Simulation summary

[r²SCAN on HSE06 geometries] beta-Si3N4 (P63/m), interstitial Ir, charge +1, spin 1, about S6 symmetry: integrated spin density summed over all Ir sites = 1.53 electrons, integrated spin density summed over all N sites = 0.46 electrons, integrated spin density summed over all Si sites = 0.01 electrons
[r²SCAN] interfacial diffusion of Ta at the Mo(110)/TiN(111) coincidence interface with Ti-terminated TiN, matched at 14:13 surface cells, rotated by 0.8°, TiN strained by 0.2% and -2.7% (remark: this method missed its lab check; an idealized interface): Q along [-111] (formation + migration) = 4.49 eV, Q along [1-12] (formation + migration) = 4.49 eV, activation energy in the easiest direction minus the bulk value = 0.01 eV, segregation-corrected activation energy difference, Q_gb + E_seg − Q_bulk (easiest direction) = 0.09 eV
[PBEsol on r²SCAN+rVV10 geometries] Ba/Hf co-doped SrTiO3 perovskite (1 Ba replacing Sr and 1 Hf replacing Ti per 8 f.u.), one quasi-random cell, stress-free, space group R3, pseudocubic axes a ≤ b ≤ c (remark: not checked against measurements): average BEC of O along a = -3.06 e, avg. O Born effective charge (BEC, bb component) = -3.06 e, average c-axis Born charge of oxygen = -3.06 e
[r²SCAN] amorphous indium gallium zinc oxide with an atomic ratio of In:Ga:Zn = 2:1:3, In atom (neighbours O at 2.06, 2.09, 2.16, 2.16 and 2.19 Å; nearest metal Zn at 2.99 Å; 4.42 Å from the defect) at an O vacancy with one H 3.0 Å away (charge 0; as H on metal; the missing O was bonded to 2 In and 2 Zn; the metals nearest to the vacant site are In at 1.8 Å, Zn at 2.1 Å, Zn at 2.1 Å, Zn at 2.5 Å and Zn at 3.4 Å) (remark: not checked against measurements; a learned potential made the glass; the structure isn't a minimum in HSE06; this method's Ga and In couplings were 30 to 70% too small in two measured radicals; the isotropic part lacks core polarization; this form is never the stable one in HSE06): ¹¹⁵In isotropic hyperfine coupling constant = 90.0 MHz, smallest-magnitude principal value of the ¹¹⁵In hyperfine tensor = 87.0 MHz, second-strongest principal hyperfine coupling to the indium-115 nucleus = 87.6 MHz, ¹¹⁵In hyperfine interaction along the principal axis of strongest coupling = 95.2 MHz
[rev-vdW-DF2] Rh(CH2CHCHCH2) adsorbed on Rh(100): d_min(Rh_ads-Rh_surf) = 2.49 angstrom, closest C(ads)–Rh(surf) contact = 2.10 angstrom, longest Rh-C bond length in the adsorbate = 2.18 angstrom, maximum C-C bond length within the adsorbate = 1.46 angstrom
[r²SCAN+rVV10 with PBEsol's Born charges and ε∞] rutile TiO2 supercell (16 formula units) with 2 Sc and 1 Mo substituting for Ti atoms, lowest arrangement found, stress-free, space group Fmm2, the ideal rutile cell's axes a ≤ b, single domain at 0 K and fixed strain (remark: this method missed its lab check; the rutile cell can't hold a distortion that may lower it; functionals give different space groups; the cell is polar, so this may be a frozen ferroelectric's response; undoped rutile TiO2 comes out much too soft): dielectric constant along c between fields of ±1 MV/cm = 262, c-axis induced polarization at E = 1 MV/cm = 23.10 μC/cm2, energy storage density at 1 MV/cm along c = 8.58 J/cm³
[rev-vdW-DF2] clean GaN(10-10) surface, ordered monolayer of the phosphonic acid C12H24F3O3P (R-PO(OH)2 → RPO3H* + H*, R = 12,12,12-trifluorododecyl, H* on a surface anion), 3.04 molecules per nm², 1 per cell (remark: protons moved, so the layer isn't quite the equation's product): number of gauche defects in the chains = 0 per cell, average number of bonds anchoring the adsorbate to the surface = 2 per molecule, average O–Ga bond length (molecule–surface) = 1.85 angstrom
[DD-PBE0 on HSE06 geometries] 4H-SiC (P63mc, no. 186), Se-for-C substitution, 4H polytype, charge +1, spin 1/2, on the hexagonal site of C, about Cs symmetry, nucleus: C with 4 Si at 1.87 to 1.89 Å, 3.17 Å from the atom with the most spin (remark: rough, as it's sensitive to the k-mesh): isotropic ¹³C hyperfine coupling constant = 19.4 MHz, dipolar ¹³C hyperfine coupling constant T (A∥ = a_iso + 2T) = 1.36 MHz
[r²SCAN] (010)-oriented monoclinic HfO2 between two (001)-oriented TiN electrodes with O added at an areal density of 3.7 nm⁻², Ti atom (bonded to 2 N at 1.86 Å and 2 O at 1.87 Å; 1.8 Å from the defect's centre; 0.9 Å outside the electrode's outer plane) at a Ti vacancy (in the electrode's outer plane) in a stack (remark: one small model of the interface; includes a wider rearrangement of the stack; atoms move off their sites): ground-state Bader charge of Ti = 2.14 e
[r²SCAN+rVV10] Hf0.75Zr0.25O2 (Pca2₁) doped with Ge at 3.12% of the cation sublattice, stress-free, one quasi-random Hf23Zr8GeO64 cell (remark: not checked against measurements): K_VRH = 213 GPa, VRH shear modulus = 112 GPa
[r²SCAN+rVV10] Si0.5Ge0.5(100) p(2×2) buckled-dimer surface with 13.1 F atoms nm⁻² adsorbed on the initially clean surface, removal of one surface atom as SiF4(g), 1.23 nm² cell (remark: not checked against measurements; a rebuilt layer, which a real surface needn't reach; an upper bound; one random arrangement of the alloy): E_rem, lowest value among the sites found, any ligands sourced from the surface = 1.84 eV
[HSE] monoclinic HfO2 (P21/c, no. 14), Sc-Si pair (Sc(Hf)–Si(Hf)), charge 0, spin 1/2, about C1 symmetry, nucleus: O with 1 O at 2.10 Å and 3 Hf at 2.10 to 2.16 Å, 2.1 Å from the atom with the most spin (remark: a lower, rearranged state exists): isotropic hyperfine interaction with the oxygen-17 nucleus = -78.5 MHz, anisotropic part b of the ¹⁷O hyperfine interaction (A∥ = a_iso + 2b) = -75.1 MHz, ¹⁷O NQCC = -6.02 MHz, EFG asymmetry (V_xx − V_yy)/V_zz = 0.21, net unpaired spin inside the atomic Voronoi polyhedron = 0.452 electrons, net s-electron spin within the atom's projector augmented-wave sphere = 0.013 electrons